First-principles data

r2SCAN predicts that O at the Σ13 (510)[001] symmetric tilt grain boundary in bcc Mo (most stable interstitial site, one solute atom per 0.76 nm²) (remark: this method missed its lab check) has a segregation energy from an interstitial site in bulk Mo (negative if bound) of -2.62 eV.